Simulation summary

formula & symmetry & case & method & remark & result \\
\hline
CdCuLu & #194 & - & optB88-vdW & doubtful: the pseudopotential, basis or grid may have caused an error & min. optical phonon freq. at Γ (imag. as negative) -90.60 cm-1 \\
ZnAl2SiN4 & I-42m & - & BEEF-vdW & - & min. optical phonon freq. at Γ (imag. as negative) 203.6 cm-1 \\
Sn2S3 & #12 & - & r2SCAN+rVV10 & - & min. optical phonon freq. at Γ (imag. as negative) 46.86 cm-1 \\
ordered CuS0.25Se0.25Te0.5 & #156 & +3% (10-10) biaxial strain, out-of-plane dimension fixed & r²SCAN & - & min. optical phonon freq. at Γ (imag. as negative) 37.66 cm-1 \\
CsHgSb & R3m & - & PET-OMat-S (machine-learned potential) & - & min. optical phonon freq. at Γ (imag. as negative) 35.53 cm-1 \\
DyKTe2 & #166 & - & r²SCAN & - & min. optical phonon freq. at Γ (imag. as negative) 87.75 cm-1 \\
GaZnCa2 & #225 & in the Ca2AuGa lattice & GGA-PBEsol & - & min. optical phonon freq. at Γ (imag. as negative) 80.39 cm-1; λ 0.564; electronic mean free path ℓ at 300 K 5.488 nm \\
ordered NbAs0.4P0.6 & #187 & - & GGA-PBEsol & - & min. optical phonon freq. at Γ (imag. as negative) 95.12 cm-1 \\
CoLaSr & #63 & - & MACE-MPA-0 (machine-learned potential) & - & min. optical phonon freq. at Γ (imag. as negative) 26.81 cm-1 \\
AuIn2 & Fm-3m & - & AM05 & - & min. optical phonon freq. at Γ (imag. as negative) 118.6 cm-1 \\
BaMg2InGa & I4mm & - & GGA-PBEsol & - & min. optical phonon freq. at Γ (imag. as negative) 78.53 cm-1; phonon-limited basal-plane resistivity at 300 K 22.72 μΩ-cm; c-axis resistivity due to electron-phonon scattering at 300 K 14.19 μΩ-cm; λ 0.331; electronic mean free path ℓ at 300 K 9.613 nm \\
Heusler SnFe2Ti & - & - & LDA & - & min. optical phonon freq. at Γ (imag. as negative) 236.7 cm-1 \\
Cu2Ca3 & #164 & - & GGA-PBEsol & - & min. optical phonon freq. at Γ (imag. as negative) 79.96 cm-1 \\
Sn3Ge8Pb & #156 & -2.25% isotropic strain within the (11-20) plane & GFN1-xTB (tight binding) & - & min. optical phonon freq. at Γ (imag. as negative) 20.40 cm-1 \\
CoTiSi & #129 & at 15 GPa & LDA & - & min. optical phonon freq. at Γ (imag. as negative) 184.1 cm-1 \\
SrCs2F4 & #139 & at 4 GPa & GGA-PBEsol & - & min. optical phonon freq. at Γ (imag. as negative) 23.42 cm-1 \\